Simulation summary

formula; space group; theory; Rashba character of the spin texture around the conduction band minimum in HSE06 [%]; proportion of conduction band edge spin polarization along one axis, HSE06 hybrid functional [%]; overall weight of one spin axis in the CB-edge spin texture with the HSE06 hybrid functional [%]; valence-band-edge valley splitting calculated with HSE06 [meV]; E_g^dir − E_g (HSE06+SOC) [eV]
Zn₂SiTe₄; I4̄2m, #121; HSE06 with spin-orbit coupling; 0.00; 50; 50; 0.000; 0.57